First-principles data

## LiScS2 (P-6m2), (11-20) surface, 8.7 Å film
DFT-PBEsol results
electron affinity: 3.58 eV

## ordered Mg$_{0.5}$Zn$_{0.5}$H$_2$O$_2$ (P2/m), two-dimensional crystal, 1-layer
r2SCAN+D3(BJ) results
electron affinity: 0.94 eV

## ordered W$_{0.5}$Mo$_{0.5}$S$_{1.5}$Te$_{0.5}$, two-dimensional crystal
DFT-PBE results
remark: doubtful
electron affinity: 4.37 eV

## Si$_3$N$_4$, film, in (0001) orientation,, approximately 7 Å thick, with As on the outermost N sites
DFT-PBE results
electron affinity: 4.15 eV